First-principles data

| Compound | Space group | Case | Functional | Remark | ΔE_sub [eV] |
|---|---|---|---|---|---|
| chalcopyrite ZnSnAs2 | I-42d | Pb substituting for Sn, 1 in 8 | DFT (PBEsol) | - | 0.67 |
| Sn3PtS6Se2 | #156 | Sb_Se center (next to 3 Pt), site fraction 1/6 | r2SCAN+D3(BJ) | - | 1.02 |
| chalcopyrite CdGeAs2 | #122 | Au_Ge center, site fraction 1/8 | DFT (PBEsol) | - | 1.39 |
| CdIn2Se4 | I41/amd | Zn substituting for In, 1 in 8 | DFT (PBEsol) | - | 1.12 |
| zinc-blende GaSb | #216 | Ir_Ga center, site fraction 1/16 | hybrid DFT (HSE06) | doubtful | 2.06 |
| La2AuCu2 | #127 | Cd_Cu center, site fraction 1/12 | DFT (r2SCAN) | - | 0.26 |
| Ni3Al2 | #43 | Pd_Ni center (site 1 of 2), site fraction 1/18 | DFT (PBEsol) | - | -0.25 |
| Cd3Zn2Se2Te3 | #8 | Hg_Cd center (next to 4 Se), site fraction 1/9 | DFT (r2SCAN) | - | 1.03 |
| CaMg2Pd9 | #123 | Pb_Mg center, site fraction 1/4 | DFT (r2SCAN) | - | 0.75 |
| Mg3TiRh4 | #123 | Cu_Rh center, site fraction 1/16 | WC | doubtful: it includes the strain energy of another functional's geometry | 0.74 |
| Sn4Si4C5Ge3 | #1 | Al_Si center (site 2 of 4), site fraction 1/8 | DFT (LDA) | doubtful: it includes the strain energy of another functional's geometry | -0.15 |
| Ni2Mn3O8 | #12 | Fe_Ni center, site fraction 1/8 | DFT (PBEsol) | - | -0.80 |
| GeP | - | O_P center in a sheet, site fraction 1/18 | DFT (PBEsol) | - | -1.20 |
| B20 PtAl | #198 | Fe_Pt center, site fraction 1/16 | DFT (r2SCAN) | doubtful: it includes the strain energy of another functional's geometry | 2.19 |
| 6R-TaS2 | R3m | In substituting for Ta (site 1 of 2), 1 in 8 | r2SCAN+rVV10 | - | 2.67 |
| Mg4PdAg2 | R-3m | Hg substituting for Ag, 1 in 8 | AM05 | doubtful: it includes the strain energy of another functional's geometry | -0.28 |
| AgGaSTe | #9 | In_Ga center, site fraction 1/8 | optB88-vdW | doubtful: it includes the strain energy of another functional's geometry | 0.17 |
| Hf4Zr3N8 | #12 | Sc_Zr center (site 2 of 2), site fraction 1/6 | r2SCAN+D3(BJ) | doubtful: it includes the strain energy of another functional's geometry | -0.54 |
| AgCd2AlS4 | I-42m | Hg substituting for Al, 1 in 4 | r2SCAN+D3(BJ)-ATM | - | 4.02 |
| InBiO4 | #13 | F_O center (next to 2 Bi and 1 In), site fraction 1/16 | DFT (r2SCAN) | - | -1.73 |
| Sr3FeN3 | #176 | Ba_Sr center, site fraction 1/12 | MACE-MPA-0 (machine-learned potential) | - | 0.46 |
| LaAg3Al2 | P6/mmm | In substituting for Al, 1 in 12 | mBEEF | doubtful: it includes the strain energy of another functional's geometry | 0.33 |
| Sr2TaN3 | #15 | As_N center (site 1 of 4), site fraction 1/12 | hybrid DFT (HSE06) | - | 1.35 |
| SrCoRuGe2 | #119 | Ir_Co center, site fraction 1/5 | DFT (LDA) | doubtful: it includes the strain energy of another functional's geometry | -0.60 |
| VNbO4 | Pbcn | Ni substituting for V, 1 in 8 | hybrid DFT (HSE06) | - | 3.35 |
| In7N3P3As | #8 | Zn_In center (site 3 of 7), site fraction 1/14 | r2SCAN+SOC | doubtful: it includes the strain energy of another functional's geometry | 0.38 |
| CsCaMnCl6 | #5 | O_Cl center (site 1 of 3), site fraction 1/18 | DFT (PBEsol) | - | -0.04 |
| Pd7ZnAs2Te2 | #139 | Pb_As center, site fraction 1/4 | DFT (r2SCAN) | - | 0.64 |
| Hf5Si3 | #193 | vanadium incorporated on the Si sublattice, site fraction 1/12 | PET-MAD-S 1.6 (machine-learned potential) | - | 2.97 |
| FeAl | #221 | Nb_Al center, site fraction 1/16 | DFT (PBEsol) | - | -0.26 |
| monoclinic ZrO2 | #14 | Ge_O center (3-fold site), site fraction 1/16 | DFT (r2SCAN) | - | 9.92 |
| γ2-Mn5Al8 | R3m | Cr substituting for Al (next to 9 Al and 3 Mn), 1 in 16 | MACE-MPA-0 (machine-learned potential) | - | -0.65 |